Calculated properties

We ran DFT-r2SCAN on In3NP2 (No. 8) and found that its unit-cell parameter a is 17.02 angstrom, its cell length b is 3.956 angstrom and its length of lattice vector c is 8.005 angstrom.
We ran DFT-HSE06 on an Au_{Cu} center in Cu2CdGeTe4 (No. 121) (10% Au) and found that its computed largest spacing between adjacent energy levels near the Fermi level is 0.682 eV and its computed gap between the highest occupied and lowest unoccupied levels is 0.682 eV.